non-crystalline C0.85B0.15 (density 3.274 g/cm³)
functional: r2SCAN+rVV10
remark: a learned potential made the glass; the glass is under strong stress; this method failed its lab check; its conductivities tend to be low
harmonic (Allen-Feldman) thermal conductivity at 600 K: 3.77 W/(m K)